First-principles data

| formula | symmetry | system | theory | result |
|---|---|---|---|---|
| (110)-oriented Ge2NaO6Sc surface | C2/c | - | r2SCAN meta-GGA | surface energy 0.87 J m⁻² |
| FeMn2Sn3 | Cmmm | - | r2SCAN meta-GGA | formation energy of the most stable exchange antisite pair 0.11 eV |
| KMgSbTe3 | P2_1/m | - | r2SCAN+rVV10 | ρ 4.42 g/cm³; decomposition energy (negative if stable) 11 meV/atom; crystal binding energy relative to isolated atoms 2.91 eV atom⁻¹ |
| InMn2Pd4Sn | R-3m | V(In)^0 defect | r2SCAN meta-GGA | change in total supercell magnetisation on introducing a vacancy 0.11 μ_B |